Compound	Case	Functional	Remark	Result
dried amorphous SiO2, with strained, exposed Si and 1.4 free OH per nm²	reaction O-H* + HfCl4 → O-HfCl3* + HCl (first ligand exchange), 1.45 nm² cell	transition-state theory on ωB97M-V//r2SCAN+rVV10	r2SCAN+rVV10 missed its lab check on barriers; a higher saddle may lie on the way; a lower path may exist; one patch of a glass that a learned potential made	log10 of the rate of crossing the barrier in s⁻¹ (from the gas at 1 Torr, per free site, 300 °C) 3.6; log10 of the rate of crossing the barrier in s⁻¹ (from the gas at 1 Torr, per free site, 400 °C) 3.2; log10 of the rate constant of crossing the barrier in s⁻¹ (from the adsorbed state, 100 °C) 0.5; log10 of the rate constant of crossing the barrier in s⁻¹ (from the adsorbed state, 200 °C) 3.1; log10 of the rate constant of crossing the barrier in s⁻¹ (from the adsorbed state, 300 °C) 4.8; log10 of the rate constant of crossing the barrier in s⁻¹ (from the adsorbed state, 400 °C) 6.0
H-covered Si(001)-2×1 with rebonded SB steps	reaction Si3H8(g) + H* → Si2H5* + SiH4(g) (exchange with a surface group; the molecule's Si atom gives one of its own H atoms to the leaving group, and takes the surface's) at a surface Si atom that is rebonded to a step, 4.73 nm² cell	transition-state theory on ωB97M-V//r2SCAN+rVV10 with a CCSD(T) cluster correction	not checked against measurements	log10 of the rate of crossing the barrier in s⁻¹ (from the gas at 1 Torr, per free site, 400 °C) -8.8; log10 of the rate of crossing the barrier in s⁻¹ (from the gas at 1 Torr, per free site, 600 °C) -6.4; log10 of the rate of crossing the barrier in s⁻¹ (from the gas at 1 Torr, per free site, 800 °C) -4.9; log10 of the rate of crossing the barrier in s⁻¹ (from the gas at 1 Torr, per free site, 1000 °C) -3.8; log10 of the rate constant of crossing the barrier in s⁻¹ (from the adsorbed state, 400 °C) -1.4; log10 of the rate constant of crossing the barrier in s⁻¹ (from the adsorbed state, 600 °C) 1.8